## triclinic C₈H₇NdO₉ (space group P-1)
r2SCAN+rVV10 results
number of electrons in occupied 2p states per O atom: 4.7
O 2p-band center vs. VBM (occupied states): -3.17 eV

## Sn8Bi (space group I4/mmm)
r²SCAN results
number of electrons in occupied 6p states per Bi atom: 3.0
mean energy of the filled bismuth 6p states measured from the Fermi level: -2.99 eV

## GeVMoO6 (space group Pc)
r2SCAN+U results
number of electrons in occupied 4d states per Mo atom: 3.7
Mo 4d-band center vs. VBM (occupied states): -3.86 eV
number of electrons in occupied 2p states per O atom: 4.9
O 2p-band center vs. VBM (occupied states): -4.09 eV

## Mg4Co5Te3O18 (space group C2/c)
r2SCAN+U results
number of electrons in occupied 2p states per O atom: 5.2
O 2p-band center vs. VBM (occupied states): -3.34 eV

## tetragonal iron silicide (Fe₈Si) (space group I4/mmm)
r²SCAN results
number of electrons in occupied 3d states per Fe atom: 6.8
mean energy of the filled iron 3d states measured from the Fermi level: -2.61 eV
number of electrons in occupied 3p states per Si atom: 3.3
mean energy of the filled silicon 3p states measured from the Fermi level: -4.73 eV

## hexagonal hafnium zirconium tin carbide (HfZrSnC) (space group P6₃mc)
r²SCAN results
number of electrons in occupied 5d states per Hf atom: 3.0
number of electrons in occupied 4d states per Zr atom: 3.0
mean energy of the filled zirconium 4d states measured from the Fermi level: -2.86 eV
number of electrons in occupied 5s states per Sn atom: 1.4
mean energy of the filled tin 5s states measured from the Fermi level: -7.77 eV
number of electrons in occupied 5p states per Sn atom: 2.8

## monoclinic C₁₀H₈Br₂CdI₂N₂ (space group P2₁/c)
r2SCAN+rVV10 results
number of electrons in occupied 2p states per C atom: 2.8
C 2p-band center vs. VBM (occupied states): -5.66 eV
number of electrons in occupied 5p states per I atom: 5.6
I 5p-band center vs. VBM (occupied states): -1.25 eV
number of electrons in occupied 4p states per Br atom: 5.0
Br 4p-band center vs. VBM (occupied states): -2.81 eV

## tetragonal intermetallic TiNi₆Ga (space group P4/mmm)
r²SCAN results
number of electrons in occupied 4p states per Ga atom: 2.6
mean energy of the filled gallium 4p states measured from the Fermi level: -4.38 eV

## monoclinic cesium manganese oxide (CsMn₄O₈) (space group C2/m)
r2SCAN+U results
number of electrons in occupied 5p states per Cs atom: 6.0
Cs 5p-band center vs. VBM (occupied states): -7.89 eV
number of electrons in occupied 3d states per Mn atom: 4.8
Mn 3d-band center vs. VBM (occupied states): -5.06 eV
number of electrons in occupied 2p states per O atom: 4.9
O 2p-band center vs. VBM (occupied states): -4.31 eV

## tetragonal intermetallic Pd₁₂CuAl₃ (space group P4/mmm)
r²SCAN results
number of electrons in occupied 4d states per Pd atom: 9.3
mean energy of the filled palladium 4d states measured from the Fermi level: -2.83 eV
number of electrons in occupied 3d states per Cu atom: 9.7
mean energy of the filled copper 3d states measured from the Fermi level: -2.28 eV
number of electrons in occupied 3p states per Al atom: 1.9
mean energy of the filled aluminum 3p states measured from the Fermi level: -3.95 eV

## V12MnGa3 (space group Pmmm)
r²SCAN results
number of electrons in occupied 4p states per Ga atom: 2.7
mean energy of the filled gallium 4p states measured from the Fermi level: -2.92 eV

## orthorhombic H12 Li4 N6 Zn1 (space group C222₁)
r²SCAN results
number of electrons in occupied 3d states per Zn atom: 10
Zn 3d-band center vs. VBM (occupied states): -4.54 eV
number of electrons in occupied 2p states per N atom: 4.6
N 2p-band center vs. VBM (occupied states): -3.04 eV
number of electrons in occupied 1s states per H atom: 0.4
H 1s-band center vs. VBM (occupied states): -5.75 eV

## monoclinic Ag3 Br2 F6 Ge1 (space group C2/m)
r²SCAN results
number of electrons in occupied 4d states per Ag atom: 9.8
mean energy of the filled silver 4d states measured from the Fermi level: -2.26 eV
number of electrons in occupied 4s states per Ge atom: 0.5
mean energy of the filled germanium 4s states measured from the Fermi level: -8.60 eV
number of electrons in occupied 4p states per Ge atom: 0.7
mean energy of the filled germanium 4p states measured from the Fermi level: -5.83 eV

## rhombohedral C₁₂H₃₆I₄O₆S₆Zn (space group R-3)
r2SCAN+rVV10 results
number of electrons in occupied 3d states per Zn atom: 10
Zn 3d-band center vs. VBM (occupied states): -4.55 eV
number of electrons in occupied 1s states per H atom: 0.6
H 1s-band center vs. VBM (occupied states): -5.73 eV
number of electrons in occupied 2p states per C atom: 3.4
C 2p-band center vs. VBM (occupied states): -5.60 eV

## Gd2RhAu (space group Amm2)
r²SCAN results
number of electrons in occupied 5d states per Au atom: 9.5
mean energy of the filled gold 5d states measured from the Fermi level: -5.42 eV

## tetragonal intermetallic TaRhIr₂ (space group P4/mmm)
r²SCAN results
number of electrons in occupied 5d states per Ta atom: 3.8
mean energy of the filled tantalum 5d states measured from the Fermi level: -3.74 eV
number of electrons in occupied 4d states per Rh atom: 8.2
mean energy of the filled rhodium 4d states measured from the Fermi level: -3.30 eV
number of electrons in occupied 5d states per Ir atom: 7.9
mean energy of the filled iridium 5d states measured from the Fermi level: -3.55 eV